Computed values

Formula & Space group & Method & Result \\
\hline
Sc2In2N3 & R-3m & r²SCAN & formation energy -1.10 eV/atom \\
V3As2O9 & P4bm & r2SCAN+U & average volume per atom 13.1 Å³/atom \\
SnCu3 (111) surface & Pmma & PBEsol & surface energy γ 1.02 J/m² \\
Fe(OH)3·H2O & R3 & r2SCAN+U+rVV10 & calculated minimum direct band gap 2.86 eV \\